Simulation summary

Rb3U2TiTe6 (space group C2/m)
functional: HSE06
theoretical bandgap energy: 0.72 eV

Li3PaPu2Se6 (space group C2/m)
functional: HSE06
theoretical bandgap energy: 0.33 eV

bilayer nickelate La3Ni2O6
functional: HSE06
theoretical bandgap energy: 2.56 eV

MnPa4O10 (space group I4/m)
functional: HSE06
theoretical bandgap energy: 0.27 eV